formula; space group; system; theory; remark; CQ(⁶³Cu) [MHz]
wurtzite ZnO; P63mc; Cu on Zn's site next to a vacancy of Zn, charge -2, spin 1/2, about Cs symmetry, nucleus: Cu with 4 O at 1.82 to 2.08 Å, part of the defect and with the most spin; PBEsol on HSE06 geometries; not checked against measurements; -60.9
alpha-quartz SiO2; P3221; B on Si's site next to interstitial Cu, charge +1, spin 1/2, about C1 symmetry, nucleus: Cu with 3 O at 1.84 to 2.00 Å and 1 B at 2.53 Å, part of the defect and with the most spin; PBEsol on HSE06 geometries; not checked against measurements; 59.1